Calculations on a (11-20) film of Co2Ni7 (about 8 Å thick ({211} on the underlying cubic axes), with Fe for the outermost Ni) with r2SCAN yield a near-Fermi-level density of states (DOS, window half-width ≈ 0.2 eV) of 0.885 states/eV per atom, a DOS spin polarization near E_F of -70.53 % and a maximum local spin moment of 3.164 μB.
Calculations on the AgAl2Co(100) surface (I-4m2, no. 119) (11.0 Å film) with v2-sregTM yield a near-Fermi-level density of states (DOS, window half-width ≈ 0.2 eV) of 0.375 states/eV per atom.
With HSE06, we obtain for the Ag2Ga4Sc3(010) surface (C2/m, no. 12) (8.8 Å film) a near-Fermi-level density of states (DOS, window half-width ≈ 0.2 eV) of 0.303 states/eV per atom.
Calculations on the FeSi2Ti2(100) surface (P4/mbm, no. 127) (6.0 Å film) with r2SCAN (remark: doubtful) yield a near-Fermi-level density of states (DOS, window half-width ≈ 0.2 eV) of 0.640 states/eV per atom, a DOS spin polarization near E_F of -16.60 % and a maximum local spin moment of 2.646 μB.
With SOGGA, we obtain for Fe2LaNP (Cmcm, no. 63) a near-Fermi-level density of states (DOS, window half-width ≈ 0.2 eV) of 0.674 states/eV per atom.
Calculations on Ta2W (Cmcm, no. 63) with r²SCAN+SOC yield a near-Fermi-level density of states (DOS, window half-width ≈ 0.2 eV) of 0.823 states/eV per atom.
With HSE12s, we obtain for the GaNb6Pt(100) surface (I4/mmm, no. 139) (4.8 Å film) a near-Fermi-level density of states (DOS, window half-width ≈ 0.2 eV) of 0.794 states/eV per atom.
With LDA, we obtain for a (001) film of Au2Al (about 11 Å thick, with Ag for the outermost Au) a near-Fermi-level density of states (DOS, window half-width ≈ 0.2 eV) of 0.256 states/eV per atom.